Ru$_{\mathrm{B}}$ in c-BAs ([defect] = 1×10²⁰ cm⁻³, q = +1, ignoring scattering from mobile carriers) was studied in HSE06 (partly with r2SCAN force constants) + T-matrix and Boltzmann transport (remark: the same calculation in r2SCAN missed its lab check on dopants that give free carriers; from a small supercell, whose images affect the defect strongly), where its mode-averaged phonon-defect scattering rate at ν = 1.5 THz equals 0.66 ns⁻¹, its mode-averaged phonon-defect scattering rate at ν = 2 THz equals 3.5 ns⁻¹, its mode-averaged phonon-defect scattering rate at ν = 3 THz equals 290 ns⁻¹, its mode-averaged phonon-defect scattering rate at ν = 4 THz equals 56 ns⁻¹, its mode-averaged phonon-defect scattering rate at ν = 6 THz equals 61 ns⁻¹ and its mode-averaged phonon-defect scattering rate at ν = 8 THz equals 31 ns⁻¹.
an O₂Si-back-bonded Si dangling bond near the SiO$_{2}$/Si(110) interface (1.4 Å into the amorphous SiO2 from interface 1, total charge +1, reaction: Si-H + H in a bond of the channel → bare Si + H2) was studied in r2SCAN + harmonic transition-state theory (remark: one path at one site in one model; only H's modes are counted; no tunnelling; the same calculation in HSE06 missed its lab check), where its forward kinetic isotope effect, k$_{H}$/k$_{D}$, at 125 °C equals 3.2, its forward kinetic isotope effect, k$_{H}$/k$_{D}$, at 400 °C equals 2.1, its ratio of reverse rate constants for H and D, k$_{r}$(H)/k$_{r}$(D), at 125 °C equals 3.4 and its ratio of reverse rate constants for H and D, k$_{r}$(H)/k$_{r}$(D), at 400 °C equals 2.5.
The Zr$_{\mathrm{In}}$–Va$_{\mathrm{In}}$ complex in cubic In$_{2}$O$_{3}$ (in the lowest-energy configuration along its migration path) was studied in GGA-PBEsol (remark: a rival form or path lies close; not checked against measurements), where its relaxation volume for q = -2, E$_{F}$ at the VBM equals 3.8 Å³ and its ΔV$_{rel}$ (q = -2, E$_{F}$ = E$_{C}$) equals -6.8 Å³.
Within PBE0-D3(BJ)//ωB97X-D3(BJ), the gas-phase dissociation Sc(SiH3)3 → Sc(SiH3)2 + SiH3 (remark: not checked against measurements; an electronic state is unsure) is found to have a D_0 of 2.20 eV.
the aqueous reaction CH3C(O)OOH + Si(SiH3)(OSiH3)3 → CH3COOH + Si(OSiH3)4 (undissociated molecules at 1 mol/L in pure water, no explicit solvent) was studied in LC-ωPBE-D3(BJ)/SMD//B3LYP-D4 (remark: checked against only a few measurements), where its G(products) − G(reactants) at 25 °C equals -538.1 kJ mol⁻¹.
Within DD-r2SCAN, Fe on Al's site in alpha-Al2O3 (R-3c) (net spin 4 μB at charge +1 and 5 μB at charge 0, in a metastable form at charge +1) (remark: such values missed their lab check) is found to have an energy released on relaxing charge state +1 from the equilibrium geometry of charge state 0 to its own of 1.07 eV, a Huang-Rhys parameter for charge state +1, from the relaxed geometry of charge state 0 of 15, an effective mode energy in charge state +1, one-dimensional +1/0 configuration coordinate of 59 meV, an energy released on relaxing charge state 0 from the equilibrium geometry of charge state +1 to its own of 1.35 eV, a Huang-Rhys parameter for charge state 0, from the relaxed geometry of charge state +1 of 18 and an effective mode energy in charge state 0, one-dimensional +1/0 configuration coordinate of 65 meV.
Within r2SCAN+rVV10, w-Zn$_{0.67}$Mg$_{0.33}$O with 2.08% Zr and 2.08% compensating vacancies on the cation sublattice (fully relaxed, single Zn$_{30}$Mg$_{16}$ZrO$_{48}$ SQS) is found to have a mean Zn charge state from Bader partitioning, positive for electron loss of 1.28 e, a mean Mg charge state from Bader partitioning, positive for electron loss of 1.74 e, a mean Zr charge state from Bader partitioning, positive for electron loss of 2.58 e and a mean O charge state from Bader partitioning, positive for electron loss of -1.43 e.
Within r2SCAN meta-GGA, an O atom (bonded to 2 In and 1 Ga; 3.55 Å from the defect) at interstitial H (charge +1; as a hydroxyl; nearest metals Ga at 2.5 Å, In at 2.7 Å, In at 2.7 Å, In at 2.8 Å and Zn at 3.1 Å) in amorphous InGaZnO4 of low density (5.53 g/cm³) (remark: such values missed their lab check; a learned potential made the glass) is found to have a C_Q (e²qQ/h) of ¹⁷O of 4.61 MHz and a η (EFG) of 0.30.
the first transition state in the aqueous cleavage of the Ti-O bond of Ti(OH)3-OSi(OH)3 (a cluster model of a silicate of Ti) by F⁻ (3 further explicit waters, etchant at 1 mol/L, a path on which the metal first binds the new group; at this point: Ti-F forms) was studied in ωB97M-V/SMD//B3LYP-D4, where its bond order (Wiberg) of the Ti–O linkage to the departing fragment equals 0.83, its intrinsic atomic orbital partial charge on the central titanium atom equals 1.51 e, its charge of the departing O atom in the intrinsic atomic orbital basis equals -0.93 e and its Ti-F Wiberg bond order (forming bond) equals 0.08.
the surface reaction AlH(N(CH$_{3}$)$_{2}$)(ads) → AlH(ads) + N(CH$_{3}$)$_{2}$(ads) on W(110) was studied in r2SCAN+rVV10//rev-vdW-DF2 (remark: this method puts whole depositions too far uphill), where its reaction energy with each species adsorbed separately equals 0.03 eV.
An O atom (bonded to 2 Ga and 1 Zn; 2.73 Å from the defect) at interstitial H (charge -1; as a hydroxyl; nearest metals Ga at 2.4 Å, Zn at 2.4 Å, Ga at 2.7 Å, Ga at 2.9 Å and Ga at 2.9 Å) in amorphous Ga-Zn oxide (Ga:Zn = 2:1) was studied in LAK on r2SCAN geometries (remark: such values missed their lab check; a learned potential made the glass; metals trap two of the electrons, and in HSE06 such forms are almost never as stable as charge +1; includes a lasting rearrangement of the glass), where its C_Q (e²qQ/h) of ¹⁷O equals 4.85 MHz.
the Be + Hf system (two neutral atoms in free space) (lowest state found, referenced to the free atoms) was studied in scalar-relativistic r2SCAN (remark: not checked against measurements; lacks spin-orbit coupling, which matters here), where its E$_{int}$ at R = 0.7 Å equals 155.5 eV, its E$_{int}$ at R = 0.8 Å equals 95.30 eV, its E$_{int}$ at R = 0.9 Å equals 58.75 eV, its E$_{int}$ at R = 1 Å equals 36.41 eV, its E$_{int}$ at R = 1.1 Å equals 22.84 eV and its E$_{int}$ at R = 1.2 Å equals 14.63 eV.
Interstitial N in diamond cubic Si (Fd-3m) (charge +1, no free-carrier scattering) was studied in HSE06 (partly with r2SCAN force constants) + T-matrix and Boltzmann transport (remark: the same calculation in r2SCAN missed its lab check on dopants that give free carriers; from a small supercell, whose images affect the defect strongly), where its critical defect concentration for a 10% drop in κ$_{L}$ at 300 K equals 4.2e+18 per cm³ and its critical defect concentration for a 50% drop in κ$_{L}$ at 300 K equals 7.5e+19 per cm³.
the P + Pb system (two neutral atoms in free space) (lowest state found, referenced to the free atoms) was studied in scalar-relativistic r2SCAN (remark: not checked against measurements), where its E$_{int}$ at R = 0.7 Å equals 614.0 eV, its E$_{int}$ at R = 0.8 Å equals 374.4 eV and its E$_{int}$ at R = 0.9 Å equals 231.4 eV.
the reaction Ru(C6H6)(chd)* → Ru(C6H6)* + chd* on Ru(0001) precovered with 1.3 chd per nm² (1.59 nm² cell, chd: 1,3-cyclohexadiene) was studied in r2SCAN+rVV10//rev-vdW-DF2 (remark: the same calculation in rev-vdW-DF2 missed its lab check on clean surfaces' barriers; the search may have missed a lower arrangement of the layer; only an estimate, as no saddle converged), where its activation energy from the adsorbed reactant equals 3.71 eV and its TS energy vs. gas-phase reactant equals 2.19 eV.
Within RPBE//r2SCAN+rVV10, the reaction O-H* + SiH(NMe2)3 → O-Si(NMe2)3* + H2 (first ligand exchange) on amorphous SiO2 with 4.1 OH per nm² (1.45 nm² cell) (remark: not checked against measurements; one patch of a glass that a learned potential made) is found to have an energy of adsorption of the unreacted species (exothermic taken as negative) of 0.17 eV, a ΔE from infinitely separated reactants to infinitely separated products of -0.51 eV, an overall reaction energy at the most favourable site found (isolated reactants → isolated products) of -0.81 eV and an E(adsorbed products before desorption) − E(separated reactants) of -0.01 eV.